Computed values

SevenNet-0 (machine-learned potential) run on V5MnRu4 [P4/mmm] finished: c44 = 60.36 GPa, Poisson's ratio from the Hill-averaged bulk and shear moduli = 0.392, polycrystalline P-wave velocity = 5.815 km/s, transverse wave speed c_T in a polycrystalline solid = 2.456 km/s, Θ_D (elastic) = 349.3 K
PET-OMAD-S (machine-learned potential) run on In3GaSc2P6 [C222] finished: Θ_D (elastic) = 253.6 K
r2SCAN+SOC run on Ag2Zn2AlGaSe6 [P1] (remark: doubtful) finished: orientationally averaged effective hole mass (harmonic average) = 0.914 m0
DD-RSH-CAM run on CsLi2H3O3 [P21/m], phosphorus on the oxygen site (P_O) (site 2 of 3), 4.17% P substitution finished: calculated E_gap (HOMO-LUMO) = 3.985 eV, total spin magnetic moment of the cell = 1 μB, largest single-site spin moment (m_max) = 0.114 μB
r²SCAN run on Ga6Se5S, tellurium on the selenium site (Te_Se) (site 4 of 5) in a sheet, sublattice concentration 1/15 finished: calculated largest spacing between adjacent energy levels near the Fermi level = 2.435 eV, calculated E_gap (HOMO-LUMO) = 2.435 eV
OFR2 run on YSc2Zn [P4/mmm] finished: DOS within ~0.4 eV of E_F = 1.241 states/eV per atom
mBEEF run on PtTe [R-3m], germanium on the platinum site (Ge_Pt), sublattice concentration 1/14 finished: DOS within ~0.4 eV of E_F = 0.454 states/eV per atom
r2SCAN+rVV10 run on Pt3Au2Cu4 [C2/m] (remark: doubtful: it includes the strain energy of another functional's geometry) finished: formation enthalpy = -0.1 eV atom⁻¹
GGA-PBEsol run on Cs2Ni3S4 [Fmmm], (110) surface, 5.0 Å film (remark: doubtful: the cells may differ in a second way, such as a distortion that only some of them made, so their differences needn't come from the stated change) finished: ionization potential (IP) = 3.0 eV
MACE-MPA-0 (machine-learned potential) run on Hf3Zr4VN8 [R-3m], neutral V-on-Zr antisite (site 2 of 2), 32-atom cell, from the pure elements finished: E_form = 1.4 eV
GGA-PBEsol run on orthorhombic CaVO3 [Pnma], Au substituting for V, 1 in 8 finished: ΔE_sub = 7.6 eV
SOGGA run on K2Mg2Si2O7 [P-31m], (10-10) face, 4.4-Å-thick slab finished: calculated bandgap energy = 2.8 eV